According to hybrid DFT (HSE06), B on the Al site in ordered Ga0.25Al0.75P (P-43m, No. 215) (chemically ordered alloy) has a distance between B and its nearest neighbor P in the 0 charge state of 2.07 angstrom and a B dopant offset from the lattice site at q = 0 of 0.01 angstrom.